Simulation summary

According to DFT (PBEsol), ZrCu2Te3 [C2/m] has an average DOS within approximately ±0.4 eV of the Fermi level of 0.156 states/eV per atom.